Relaxed structures from a DFT study of these cases:
- an O vacancy with added 2 F near the interface of amorphous HfO2 on amorphous SiO2
- an O vacancy near the interface of amorphous HfO2 on amorphous SiO2

They can include metastable forms and reference structures, such as a clean host or a free molecule. Learned potentials proposed many of the starting structures, and made any amorphous part.

A periodic cell (F2Hf40O149Si35, charge +2), relaxed in r2SCAN:
226
Lattice="11 0 0 0 11 0 0 0 24.3671" pbc="T T T"
O 6.997 3.662 0.093
Hf 7.991 7.366 0.092
Si 7.954 2.338 0.159
Hf 3.257 10.741 0.236
O 0.746 8.661 0.55
O 1.144 3.259 0.637
O 7.002 1.223 0.937
Hf 4.29 7.577 0.909
O 9.279 2.772 1.05
Hf 10.521 4.616 1.085
O 6.2 8.033 1.248
O 1.555 0.243 1.309
Hf 10.767 10.306 1.318
O 8.68 5.77 1.376
O 8.987 8.668 1.437
Hf 7.225 10.071 1.492
O 3.922 0.87 1.9
O 3.398 9.261 1.884
O 9.012 0.113 2.016
Hf 2.172 2.075 2.108
O 0.577 5.832 2.331
O 4.093 3.346 2.528
O 3.357 6.684 2.493
Hf 5.613 1.94 2.673
O 7.341 2.981 2.947
O 5.806 10.812 2.942
O 0.167 1.486 3.002
Hf 7.818 4.949 3.049
O 0.182 9.12 3.017
Hf 9.217 1.87 3.097
O 9.746 4.113 3.201
Hf 1.601 7.636 3.255
O 7.535 9.205 3.365
O 5.905 5.504 3.511
Hf 9.303 8.317 3.464
Hf 3.705 10.429 3.504
O 1.568 3.468 3.625
Hf 3.941 5.057 3.641
O 2.496 0.945 3.94
O 8.265 6.646 4.185
Hf 0.296 4.99 4.274
O 8.203 0.613 4.434
O 10.887 7.108 4.449
O 2.781 8.715 4.463
O 5.391 1.722 4.645
O 2.138 5.916 4.684
Hf 6.663 10.196 4.888
Hf 1.084 1.879 5.013
O 9.963 2.345 5.192
O 4.668 10.225 5.244
O 3.868 3.926 5.351
O 7.494 4.414 5.353
O 9.27 9.051 5.431
O 4.508 6.332 5.542
Hf 6.581 6.298 5.533
O 6.187 8.255 5.474
O 0.298 0.142 5.803
O 10.11 5.261 5.941
O 1.178 3.817 6.072
Hf 4.161 8.399 6.125
Hf 9.21 0.381 6.177
Hf 4.51 2.271 6.344
Hf 9.881 7.291 6.288
Hf 8.916 3.654 6.458
O 2.5 1.691 6.573
Hf 2.883 5.26 6.62
O 7.303 10.704 6.776
O 8.037 6.728 7.003
O 0.506 8.088 7.145
O 8.403 1.877 7.247
O 0.439 3.318 7.242
O 2.806 9.574 7.212
Hf 0.893 10.084 7.388
O 4.81 0.659 7.63
O 3.316 7.011 7.566
O 5.944 2.924 7.686
O 1.26 5.612 7.891
O 5.078 8.854 7.929
O 9.964 10.569 7.944
O 3.445 3.736 7.969
O 5.83 5.785 8.189
Hf 6.748 1.006 8.321
O 8.99 4.306 8.384
Hf 1.917 2.232 8.474
O 1.843 0.242 8.811
Hf 1.711 7.455 8.797
Hf 7.802 6.072 8.949
Hf 3.915 10.342 8.896
F 10.913 1.891 8.958
Hf 10.893 4.76 9.141
O 9.855 6.588 9.12
Hf 5.116 4.071 9.345
Hf 4.924 7.42 9.331
F 3.573 1.723 9.633
O 0.453 9.005 9.568
O 6.108 10.506 9.61
O 3.17 8.537 9.687
O 8.397 1.148 9.772
O 6.97 7.666 9.775
Hf 10.039 10.932 9.938
O 3.84 5.829 9.978
O 1.461 3.582 10.119
O 5.989 2.279 10.216
O 6.973 4.646 10.185
O 1.046 6.252 10.376
Hf 8.024 2.956 10.674
O 9.071 9.337 10.713
O 9.923 3.761 10.813
Hf 10.41 7.711 10.854
Hf 7.033 9.415 11.02
O 4.036 3.748 11.221
O 3.982 10.768 11.221
O 5.097 8.435 11.261
O 10.89 0.863 11.402
Hf 2.641 5.201 11.559
Hf 4.355 1.797 11.656
Hf 0.398 2.71 11.748
O 8.909 6.641 11.703
Si 4.181 9.448 12.18
O 7.353 10.948 12.21
O 2.414 1.849 12.403
O 7.95 2.482 12.52
O 0.449 7.657 12.484
O 1.117 4.417 12.818
O 7.254 8.185 12.921
O 2.826 8.997 12.909
O 5.56 1.662 13.138
O 3.498 6.11 13.066
Si 7.13 1.226 13.167
Si 8.376 6.987 13.183
O 5.246 9.764 13.397
O 0.412 2.374 13.825
Si 1.774 1.475 13.895
O 7.691 5.771 13.978
Si 0.108 7.392 14.048
O 1.417 10.922 13.99
O 9.499 7.656 14.133
Si 6.228 8.706 14.141
O 9.634 4.105 14.264
Si 2.092 9.491 14.294
Si 0.274 4.311 14.386
Si 4.338 6.141 14.453
O 5.414 7.378 14.515
O 5.014 4.665 14.609
O 0.452 5.943 14.597
O 7.64 0.937 14.656
O 0.96 8.5 14.843
O 2.844 1.93 14.978
Si 8.393 4.775 15.075
O 7.205 9.4 15.222
O 3.215 9.625 15.429
O 7.209 3.834 15.689
O 3.487 6.377 15.822
Si 7.885 10.806 15.767
O 0.715 3.862 15.891
Si 5.602 3.921 15.945
O 5.008 2.437 16.234
O 9.455 10.845 16.187
O 9.027 5.593 16.314
Si 3.479 1.967 16.477
O 0.479 1.398 16.897
Si 3.468 9.983 16.978
O 7.16 0.171 17.151
O 3.247 0.558 17.207
Si 0.991 2.941 17.181
O 5.055 4.789 17.217
O 5.022 9.788 17.24
Si 4.176 6.159 17.286
Si 10.159 0.611 17.447
O 2.602 2.993 17.368
O 5.274 7.286 17.641
Si 8.945 5.724 17.917
O 2.593 9.036 17.937
Si 6.249 10.28 18.12
O 9.267 1.764 18.188
O 7.617 6.468 18.344
O 3.037 6.397 18.416
O 10.212 6.568 18.449
O 0.268 3.41 18.559
O 8.809 4.287 18.622
O 10.452 10.526 18.617
Si 6.441 7.431 18.742
O 6.985 8.95 18.674
Si 9.747 3.064 19.037
Si 2.631 7.856 19.05
O 5.889 0.187 19.401
O 1.188 7.724 19.701
Si 10.666 7.252 19.833
Si 9.859 10.184 20.089
O 5.927 7.026 20.229
O 3.67 8.326 20.222
O 9.809 8.576 20.232
O 8.378 10.78 20.337
Si 6.938 0.463 20.593
O 9.595 2.844 20.652
O 7.107 2.053 20.759
O 10.489 6.163 21.04
Si 4.697 7.498 21.165
O 10.84 10.874 21.192
Si 8.267 2.811 21.584
O 3.858 6.251 21.768
O 6.281 10.887 21.949
O 7.727 4.281 21.996
O 5.346 8.434 22.349
Si 0.359 0.316 22.638
Si 10.644 6.561 22.6
O 1.003 7.503 22.59
O 0.911 1.858 22.655
O 5.134 4.184 22.714
O 2.521 4.094 22.835
Si 3.814 5.106 22.921
O 8.464 2.01 23.013
Si 6.081 9.722 23.007
O 1.674 10.277 22.985
O 9.39 7.407 23.122
Si 6.631 4.594 23.154
Si 1.552 8.656 23.535
Si 1.897 2.788 23.56
O 6.722 6.128 23.585
O 10.774 5.316 23.653
O 7.459 9.351 23.801
O 10.366 10.99 23.848
O 3.141 8.601 23.871
O 3.021 1.787 24.172
O 3.885 5.88 24.338
O 5.214 10.301 24.275

A periodic cell (F2Hf40O149Si35, charge +1, net moment 1 μB), relaxed in r2SCAN:
226
Lattice="11 0 0 0 11 0 0 0 24.3671" pbc="T T T"
O 7.027 3.664 0.092
Si 7.993 2.352 0.191
Hf 8.027 7.349 0.164
Hf 3.305 10.746 0.249
O 1.197 3.264 0.634
O 0.802 8.697 0.611
O 7.032 1.234 0.946
Hf 4.323 7.579 0.924
O 9.302 2.779 1.103
Hf 10.559 4.606 1.149
O 1.62 0.258 1.313
O 6.232 8.013 1.257
O 9.029 8.69 1.445
Hf 10.811 10.362 1.401
O 8.71 5.801 1.502
Hf 7.252 10.068 1.503
O 3.971 0.877 1.91
O 3.44 9.266 1.898
O 9.011 0.114 2.034
Hf 2.227 2.082 2.112
O 0.643 5.818 2.331
O 3.42 6.682 2.504
O 4.133 3.36 2.55
Hf 5.641 1.943 2.713
O 0.157 1.395 2.985
O 7.365 2.993 3
O 0.197 9.12 3.049
O 5.832 10.789 2.959
Hf 9.216 1.857 3.137
Hf 7.885 4.955 3.217
O 9.802 4.094 3.253
Hf 1.618 7.617 3.253
O 7.527 9.126 3.341
Hf 9.32 8.283 3.463
Hf 3.734 10.428 3.522
O 1.543 3.423 3.561
O 5.965 5.479 3.644
Hf 3.997 5.072 3.693
O 2.516 0.941 3.946
Hf 0.355 4.971 4.33
O 8.332 6.644 4.348
O 8.171 0.579 4.423
O 10.905 7.079 4.426
O 2.776 8.719 4.484
O 5.343 1.693 4.648
O 2.178 5.938 4.658
Hf 6.669 10.095 4.884
Hf 1.074 1.839 5.018
O 9.973 2.289 5.212
O 4.68 10.178 5.265
O 3.856 3.877 5.356
O 9.251 9.06 5.39
O 7.632 4.398 5.455
O 6.155 8.163 5.495
O 4.491 6.275 5.594
Hf 6.566 6.207 5.728
O 0.261 0.093 5.793
O 1.28 3.805 5.891
O 10.191 5.251 6.026
Hf 4.132 8.359 6.147
Hf 9.18 0.314 6.157
Hf 9.852 7.264 6.261
Hf 4.457 2.2 6.366
O 2.43 1.615 6.619
Hf 9.065 3.591 6.586
Hf 2.837 5.188 6.634
O 7.26 10.662 6.743
O 8.074 6.728 7.09
O 0.502 8.002 7.109
O 8.423 1.816 7.277
O 2.765 9.649 7.382
Hf 0.812 10.025 7.39
O 3.257 6.996 7.526
O 4.779 0.593 7.634
O 5.945 2.875 7.603
O 0.096 3.166 7.73
O 5.088 8.747 7.925
O 9.801 10.368 7.893
O 3.45 3.644 7.97
O 1.303 5.506 8.002
O 5.882 5.754 8.106
Hf 6.721 0.965 8.294
Hf 1.769 2.323 8.428
O 8.911 4.217 8.54
O 0.984 0.507 8.783
Hf 1.715 7.4 8.803
Hf 7.825 6.022 9.008
Hf 4.061 10.242 8.969
O 9.85 6.551 9.18
Hf 5.162 3.98 9.306
Hf 10.853 4.702 9.285
Hf 4.942 7.34 9.373
O 0.505 8.958 9.495
F 3.273 1.333 9.579
O 6.059 10.381 9.579
O 8.19 0.929 9.739
O 3.216 8.447 9.72
Hf 10.08 0.036 9.786
O 6.973 7.597 9.818
O 3.873 5.744 9.957
O 5.814 2.125 10.059
O 10.251 2.065 10.05
O 1.452 3.558 10.2
O 6.971 4.521 10.165
Hf 8.331 2.921 10.49
O 1.1 6.264 10.462
O 9.131 9.383 10.663
Hf 10.418 7.77 10.84
Hf 7.12 9.39 10.981
O 4.01 3.632 11.089
O 9.925 4.147 11.085
O 3.942 10.652 11.233
O 5.157 8.368 11.29
F 0.149 0.358 11.528
Hf 4.355 1.711 11.536
Hf 2.605 5.071 11.479
Hf 0.289 2.605 11.765
O 8.922 6.768 11.782
Si 4.2 9.348 12.184
O 7.287 10.89 12.199
O 2.365 1.846 12.269
O 8.112 2.354 12.338
O 0.381 7.891 12.51
O 1.042 4.284 12.889
O 5.611 1.75 12.998
O 3.453 5.969 13.008
O 7.256 8.264 12.967
O 2.919 8.755 12.96
Si 7.159 1.242 13.056
Si 8.385 7.089 13.255
O 5.19 9.799 13.419
O 0.277 1.931 13.661
Si 1.801 1.426 13.775
O 1.894 10.863 14.014
O 7.71 5.872 14.066
Si 0.079 7.58 14.059
Si 6.161 8.726 14.139
O 9.627 4.165 14.233
O 9.477 7.781 14.237
Si 2.291 9.361 14.347
Si 0.229 4.521 14.351
Si 4.314 6.099 14.37
O 5.359 7.359 14.396
O 0.456 6.103 14.543
O 7.606 0.952 14.578
O 5.049 4.662 14.563
O 2.769 2.169 14.819
O 0.986 8.603 14.901
Si 8.393 4.8 15.091
O 7.057 9.428 15.287
O 3.385 9.319 15.533
O 7.21 3.843 15.685
O 3.471 6.339 15.748
O 0.684 3.86 15.753
Si 7.714 10.871 15.759
Si 5.593 3.937 15.916
O 4.933 2.476 16.189
Si 3.384 2.02 16.312
O 9.246 10.85 16.304
O 9.09 5.525 16.358
O 0.318 1.434 16.835
O 3.099 0.538 16.859
O 6.855 0.321 17.044
Si 3.367 9.966 17.014
Si 0.892 2.957 17.076
O 5.068 4.835 17.182
Si 4.212 6.227 17.197
O 2.499 2.954 17.301
O 5.337 7.365 17.446
Si 10.046 0.643 17.478
O 4.788 9.866 17.692
Si 8.935 5.738 17.947
O 2.383 9.111 17.971
O 9.17 1.792 18.249
Si 6.184 10.408 18.18
O 7.638 6.58 18.261
O 0.166 3.485 18.434
O 3.111 6.51 18.351
O 10.215 6.541 18.505
O 7.028 9.07 18.543
Si 6.452 7.555 18.603
O 10.442 10.592 18.649
O 8.714 4.333 18.705
Si 9.696 3.113 19.042
Si 2.602 7.906 19.044
O 5.982 0.288 19.5
O 1.215 7.619 19.757
Si 10.676 7.228 19.884
O 5.899 7.157 20.079
Si 9.905 10.199 20.131
O 3.634 8.394 20.215
O 9.864 8.589 20.243
O 8.43 10.777 20.431
Si 7.024 0.517 20.692
O 9.673 2.903 20.667
O 7.207 2.104 20.829
O 10.479 6.164 21.105
Si 4.711 7.563 21.1
O 10.898 10.875 21.229
Si 8.369 2.869 21.638
O 3.933 6.278 21.715
O 7.813 4.333 22.035
O 6.346 10.957 22.041
O 5.39 8.487 22.276
Si 0.407 0.325 22.682
O 0.967 1.865 22.664
O 5.192 4.216 22.684
Si 10.653 6.567 22.664
O 1.017 7.504 22.652
O 2.579 4.107 22.818
Si 3.868 5.138 22.883
Si 6.128 9.724 23.024
O 1.716 10.28 23.012
O 8.568 2.057 23.054
Si 6.679 4.615 23.169
O 9.408 7.427 23.17
Si 1.958 2.803 23.562
O 6.755 6.143 23.612
Si 1.582 8.665 23.583
O 10.769 5.318 23.708
O 7.493 9.328 23.817
O 10.423 0.01 23.898
O 3.18 8.605 23.88
O 3.084 1.797 24.164
O 3.919 5.91 24.298
O 5.258 10.271 24.305

A periodic cell (F2Hf40O149Si35), relaxed in r2SCAN:
226
Lattice="11 0 0 0 11 0 0 0 24.3671" pbc="T T T"
O 7.043 3.672 0.079
Si 8.018 2.367 0.194
Hf 8.04 7.336 0.19
Hf 3.304 10.748 0.233
O 1.208 3.267 0.583
O 0.789 8.728 0.576
O 7.041 1.244 0.921
Hf 4.328 7.598 0.911
O 9.313 2.792 1.117
Hf 10.603 4.609 1.195
O 6.241 8.003 1.248
O 1.624 0.279 1.285
O 9.042 8.709 1.432
Hf 10.816 10.381 1.405
O 8.725 5.822 1.547
Hf 7.273 10.069 1.494
O 3.999 0.882 1.867
O 3.439 9.28 1.885
O 9.01 0.131 2.028
Hf 2.256 2.108 2.067
O 0.668 5.85 2.331
O 4.168 3.376 2.506
O 3.446 6.697 2.486
Hf 5.663 1.951 2.675
O 5.854 10.785 2.931
O 0.147 1.393 2.977
O 7.377 3.008 3.006
O 0.218 9.105 3.029
Hf 9.222 1.873 3.16
O 9.832 4.105 3.279
Hf 7.918 4.965 3.278
Hf 1.639 7.603 3.262
O 7.536 9.107 3.325
O 1.525 3.448 3.426
Hf 9.34 8.271 3.459
Hf 3.752 10.449 3.508
Hf 4.043 5.082 3.671
O 5.999 5.501 3.651
O 2.538 0.975 3.896
O 8.19 0.589 4.422
Hf 0.399 4.95 4.401
O 8.358 6.657 4.391
O 10.928 7.066 4.439
O 2.812 8.724 4.49
O 5.347 1.675 4.598
O 2.209 5.95 4.628
Hf 1.092 1.924 4.949
Hf 6.692 10.099 4.864
O 4.701 10.191 5.246
O 9.947 2.328 5.265
O 3.929 3.886 5.31
O 9.269 9.072 5.347
O 7.648 4.422 5.512
O 4.507 6.303 5.586
O 6.172 8.19 5.553
O 0.241 0.148 5.68
Hf 6.58 6.219 5.787
O 1.331 3.797 5.875
O 10.187 5.263 6.09
Hf 9.163 0.366 6.19
Hf 4.157 8.387 6.165
Hf 4.463 2.178 6.321
Hf 9.866 7.293 6.259
O 2.439 1.57 6.541
Hf 2.843 5.165 6.581
Hf 9.064 3.607 6.707
O 7.256 10.712 6.7
O 8.091 6.839 7.108
O 0.536 8.049 7.072
Hf 0.834 10.114 7.24
O 2.768 9.656 7.333
O 8.466 1.801 7.452
O 5.927 2.902 7.531
O 3.273 7.004 7.52
O 4.795 0.587 7.613
O 9.871 10.259 7.789
O 3.467 3.656 7.915
O 10.907 3.149 7.965
O 1.319 5.486 7.98
O 5.09 8.871 8.024
O 5.937 5.835 8.062
Hf 6.675 0.939 8.329
Hf 1.708 2.415 8.264
O 0.905 0.596 8.638
O 8.797 4.351 8.612
Hf 1.678 7.399 8.737
Hf 7.873 6.224 9.049
Hf 3.886 10.257 8.99
Hf 5.283 4.048 9.204
O 9.918 6.642 9.159
Hf 10.836 4.746 9.264
Hf 4.939 7.386 9.401
O 8.017 10.844 9.447
F 3.222 1.321 9.468
O 0.5 8.975 9.536
O 3.163 8.407 9.698
O 7 7.844 9.753
Hf 10.063 10.822 9.757
O 3.939 5.71 9.95
O 6.396 2.364 9.958
O 5.613 10.892 9.954
O 1.394 3.441 10.161
O 6.893 4.877 10.291
O 1.166 6.198 10.436
O 9.592 1.726 10.482
Hf 8.143 3.224 10.746
O 4.083 3.454 10.839
Hf 10.51 7.749 10.908
Hf 7.175 9.668 10.866
O 9.986 4.11 11.039
O 9.289 9.353 10.967
F 0.509 0.417 11.199
O 5.136 8.45 11.216
O 3.541 10.547 11.295
Hf 4.303 1.517 11.387
Hf 2.65 4.92 11.361
Hf 0.214 2.478 11.66
O 8.974 6.693 11.752
O 7.439 0.07 12.214
Si 4.126 9.311 12.167
O 2.481 1.863 12.265
O 0.52 7.797 12.547
O 7.792 2.681 12.571
O 5.446 1.623 12.919
O 1.008 4.179 12.853
O 3.472 5.845 12.891
O 7.316 8.31 12.883
Si 7.041 1.341 13.107
O 3.004 8.591 13.084
Si 8.412 7.114 13.195
O 5.211 9.829 13.306
O 0.287 1.766 13.522
Si 1.841 1.359 13.702
O 1.981 10.791 13.941
O 7.717 5.919 14.04
Si 6.177 8.736 14.013
Si 0.135 7.53 14.079
O 9.605 4.175 14.185
Si 4.322 6.095 14.244
O 5.362 7.362 14.232
O 9.53 7.768 14.181
Si 0.222 4.478 14.291
Si 2.336 9.302 14.392
O 5.069 4.673 14.5
O 7.432 1.025 14.64
O 0.486 6.046 14.564
O 2.7 2.116 14.828
O 1.011 8.569 14.945
Si 8.384 4.825 15.051
O 7.009 9.434 15.217
O 3.485 6.379 15.624
O 3.405 9.33 15.606
O 0.622 3.76 15.686
O 7.196 3.883 15.67
Si 7.597 10.88 15.748
Si 5.576 3.968 15.871
O 4.899 2.515 16.145
Si 3.362 2.03 16.296
O 9.091 5.527 16.331
O 9.129 10.867 16.301
O 0.27 1.377 16.834
O 3.149 0.559 16.902
O 6.701 0.282 17.025
Si 0.844 2.909 17.032
O 5.022 4.872 17.119
Si 4.206 6.286 17.084
Si 3.334 9.982 17.081
O 2.449 2.947 17.277
O 5.369 7.389 17.322
Si 9.975 0.616 17.47
Si 8.911 5.72 17.92
O 4.693 9.814 17.877
O 2.278 9.164 17.998
O 3.113 6.594 18.239
O 7.618 6.57 18.231
Si 6.126 10.387 18.219
O 9.119 1.768 18.255
O 0.116 3.463 18.38
O 10.182 6.505 18.517
Si 6.431 7.556 18.535
O 7.021 9.068 18.516
O 10.373 10.552 18.629
O 8.668 4.312 18.667
Si 9.658 3.101 19.016
Si 2.561 7.924 19.02
O 5.99 0.29 19.528
O 1.202 7.539 19.736
Si 10.658 7.185 19.895
O 5.831 7.159 19.991
Si 9.89 10.172 20.133
O 3.576 8.394 20.211
O 9.871 8.563 20.25
O 8.417 10.74 20.461
O 9.67 2.919 20.644
Si 7.03 0.513 20.72
O 7.225 2.098 20.838
O 10.465 6.137 21.125
Si 4.686 7.569 21.061
O 10.892 10.87 21.207
Si 8.383 2.881 21.638
O 3.937 6.274 21.685
O 7.813 4.343 22.018
O 6.343 10.97 22.067
O 5.4 8.492 22.216
O 0.974 1.866 22.617
O 1.012 7.502 22.637
Si 0.408 0.326 22.662
O 5.2 4.225 22.677
Si 10.648 6.562 22.683
O 2.589 4.11 22.781
Si 3.873 5.146 22.865
Si 6.13 9.706 23.016
O 1.718 10.283 22.975
O 8.602 2.081 23.054
Si 6.688 4.625 23.163
O 9.403 7.428 23.172
Si 1.964 2.803 23.52
O 6.766 6.151 23.604
Si 1.577 8.674 23.56
O 10.769 5.329 23.74
O 7.495 9.31 23.803
O 10.432 0.028 23.887
O 3.174 8.608 23.858
O 3.095 1.796 24.114
O 3.919 5.928 24.273
O 5.251 10.23 24.295

A periodic cell (F2Hf40O149Si35, charge +1, net moment 1 μB), relaxed in r2SCAN:
226
Lattice="11 0 0 0 11 0 0 0 24.3671" pbc="T T T"
O 7.008 3.648 0.072
Hf 8.015 7.345 0.144
Si 7.978 2.339 0.165
Hf 3.315 10.768 0.203
O 1.181 3.262 0.608
O 0.84 8.719 0.678
O 7.025 1.231 0.941
Hf 4.327 7.601 0.86
O 9.295 2.765 1.062
Hf 10.536 4.598 1.11
O 6.234 8.03 1.231
O 1.649 0.294 1.287
O 9.005 8.674 1.448
Hf 10.834 10.441 1.442
O 8.693 5.779 1.456
Hf 7.246 10.071 1.493
O 3.487 9.307 1.835
O 4 0.907 1.858
O 8.994 0.113 2.054
Hf 2.266 2.117 2.073
O 0.613 5.843 2.279
O 3.41 6.719 2.432
O 4.135 3.386 2.509
Hf 5.654 1.963 2.682
O 0.135 1.359 2.953
O 7.369 3.019 2.976
O 5.848 10.827 2.955
Hf 9.203 1.868 3.138
O 0.183 9.186 3.063
O 9.796 4.096 3.222
Hf 7.883 4.985 3.193
Hf 1.599 7.66 3.164
O 7.511 9.161 3.353
O 1.526 3.436 3.509
Hf 9.313 8.347 3.463
Hf 3.755 10.449 3.476
Hf 4.005 5.124 3.621
O 5.969 5.527 3.596
O 2.526 0.964 3.889
Hf 0.345 5.011 4.271
O 8.354 6.679 4.312
O 10.919 7.13 4.396
O 2.808 8.731 4.375
O 8.185 0.609 4.456
O 5.374 1.737 4.633
O 2.177 5.97 4.574
Hf 6.692 10.134 4.911
Hf 1.09 1.861 4.981
O 9.987 2.297 5.198
O 4.693 10.201 5.229
O 3.894 3.938 5.297
O 7.608 4.436 5.428
O 9.251 9.121 5.42
O 4.47 6.332 5.517
O 6.183 8.196 5.495
Hf 6.55 6.244 5.713
O 1.274 3.851 5.805
O 0.314 0.142 5.86
O 10.18 5.28 5.965
Hf 4.119 8.38 6.079
Hf 9.22 0.368 6.194
Hf 9.856 7.293 6.225
Hf 4.491 2.284 6.324
O 2.491 1.734 6.519
Hf 9.048 3.633 6.548
Hf 2.838 5.236 6.549
O 7.314 10.672 6.801
O 8.072 6.803 7.043
O 0.423 8.117 7.144
O 8.349 1.883 7.21
O 2.73 9.474 7.192
O 3.319 6.966 7.549
Hf 0.841 10.111 7.498
O 4.798 0.652 7.594
O 5.9 2.918 7.701
O 0.163 3.186 7.696
O 1.241 5.609 7.84
O 3.421 3.755 7.912
O 5.053 8.845 7.878
O 5.876 5.806 8.018
O 9.977 10.762 8.059
Hf 6.729 1.009 8.297
Hf 1.889 2.318 8.417
O 8.88 4.314 8.452
O 1.996 0.287 8.7
Hf 1.688 7.455 8.711
Hf 3.9 10.322 8.832
Hf 7.8 6.095 8.947
Hf 10.889 4.733 9.136
O 9.842 6.583 9.126
Hf 5.071 4.032 9.349
Hf 4.885 7.392 9.268
F 0.246 1.624 9.642
F 3.578 1.856 9.617
O 0.444 9.043 9.563
O 6.113 10.499 9.585
O 3.154 8.505 9.651
O 8.351 1.253 9.752
O 6.906 7.659 9.764
O 3.884 5.766 9.945
O 1.495 3.67 10.122
Hf 9.874 10.982 10.119
O 5.954 2.289 10.236
O 6.867 4.698 10.175
O 1.072 6.294 10.329
Hf 7.981 3.042 10.666
O 8.995 9.261 10.684
O 9.92 3.732 10.797
Hf 10.414 7.706 10.812
Hf 6.963 9.38 11.013
O 5.045 8.396 11.229
O 3.961 10.753 11.153
O 4.006 3.74 11.288
Hf 2.58 5.178 11.511
Hf 4.326 1.785 11.633
Hf 0.377 2.6 11.673
O 8.914 6.614 11.694
O 10.467 0.835 11.759
Si 4.144 9.439 12.121
O 7.393 10.958 12.137
O 2.329 1.725 12.344
O 7.852 2.542 12.503
O 0.444 7.647 12.457
O 1.051 4.342 12.731
O 7.25 8.163 12.911
O 2.797 9.029 12.884
Si 7.123 1.218 13.11
O 5.53 1.579 13.112
O 3.416 6.088 13.064
Si 8.381 6.971 13.169
O 5.253 9.75 13.311
O 0.404 2.38 13.832
Si 1.733 1.439 13.877
O 7.684 5.773 13.986
Si 0.112 7.338 14.011
O 9.507 7.633 14.123
Si 6.2 8.688 14.101
O 1.371 10.893 14.062
O 9.593 4.061 14.257
Si 0.244 4.225 14.327
Si 2.076 9.46 14.292
Si 4.288 6.131 14.424
O 0.438 5.871 14.519
O 5.361 7.376 14.463
O 7.661 0.916 14.593
O 4.991 4.668 14.596
O 0.98 8.425 14.83
O 2.846 1.927 14.908
Si 8.383 4.765 15.072
O 7.15 9.397 15.2
O 3.221 9.579 15.414
O 7.19 3.84 15.693
Si 7.845 10.804 15.731
O 3.476 6.375 15.819
O 0.671 3.847 15.871
Si 5.582 3.922 15.927
O 4.986 2.436 16.201
O 9.399 10.805 16.22
O 9.033 5.578 16.314
Si 3.456 1.962 16.417
O 0.44 1.377 16.872
Si 3.438 9.971 16.961
O 7.074 0.213 17.08
O 3.216 0.55 17.14
Si 0.959 2.922 17.147
O 5.036 4.776 17.211
O 2.573 2.973 17.318
Si 4.191 6.167 17.268
O 4.976 9.771 17.288
Si 10.133 0.593 17.45
O 5.326 7.27 17.585
Si 8.97 5.716 17.916
O 2.549 9.045 17.931
Si 6.234 10.302 18.093
O 9.239 1.748 18.186
O 3.076 6.427 18.417
O 7.668 6.497 18.358
O 0.256 3.381 18.54
O 10.253 6.53 18.467
O 8.805 4.279 18.619
O 7.012 8.977 18.605
O 10.473 10.54 18.639
Si 6.472 7.456 18.701
Si 9.737 3.048 19.029
Si 2.641 7.874 19.052
O 5.904 0.198 19.389
O 1.213 7.71 19.73
Si 10.689 7.236 19.849
Si 9.871 10.175 20.104
O 5.944 7.074 20.188
O 3.69 8.364 20.208
O 9.826 8.565 20.22
O 8.385 10.765 20.321
Si 6.952 0.457 20.585
O 9.602 2.833 20.645
O 7.122 2.043 20.768
O 10.52 6.169 21.071
Si 4.716 7.517 21.141
O 10.814 10.856 21.244
Si 8.283 2.807 21.59
O 3.879 6.254 21.71
O 6.298 10.862 21.93
O 7.742 4.278 21.986
O 5.372 8.419 22.347
O 0.921 1.855 22.648
Si 10.638 6.564 22.638
Si 0.354 0.317 22.684
O 5.151 4.199 22.688
O 0.983 7.521 22.684
O 2.531 4.106 22.789
Si 3.827 5.12 22.879
O 8.493 2.008 23.015
Si 6.128 9.701 23.001
O 1.668 10.282 23.011
O 9.377 7.41 23.13
Si 6.647 4.595 23.15
Si 1.922 2.797 23.529
O 6.747 6.122 23.597
Si 1.557 8.681 23.609
O 10.746 5.304 23.669
O 3.165 8.626 23.841
O 7.501 9.338 23.793
O 10.395 0.013 23.924
O 3.076 1.812 24.111
O 3.89 5.906 24.284
O 5.267 10.295 24.263
